r2SCAN run on tetragonal SrPbTi2O6 (P4/mmm), biaxial ε_∥ = +1.5%, (001) plane finished: strain component in the direction normal to (001) = -1.013 %
PBEsol run on tetragonal CdSn4S5 (I4/mmm), biaxial ε_∥ = +1.5%, (001) plane finished: strain component in the direction normal to (001) = -0.346 %
LDA run on tetragonal Co3Pt2Ni3 (P-4m2), biaxial ε_∥ = -1.6%, (001) plane finished: strain component in the direction normal to (001) = 1.825 %
PBE run on tetragonal EuBi2O4Br (P4/mmm), biaxial ε_∥ = -1.2%, (001) plane finished: strain component in the direction normal to (001) = 0.902 %
PBEsol run on Sr2NbTiO6 (P4/mmm), +4.5% biaxial strain in the (001) plane finished: strain component in the direction normal to (001) = -2.045 %
PBEsol run on rutile tungsten dioxide, biaxial ε_∥ = -0.8%, (001) plane finished: strain component in the direction normal to (001) = 0.548 %
PBE run on tetragonal ZrTiNbN3 (I4mm), biaxial ε_∥ = -0.5%, (001) plane finished: strain component in the direction normal to (001) = 0.238 %
PBE run on tetragonal Ta2PbSiGe4 (P-42m), biaxial ε_∥ = +2%, (001) plane finished: strain component in the direction normal to (001) = -2.760 %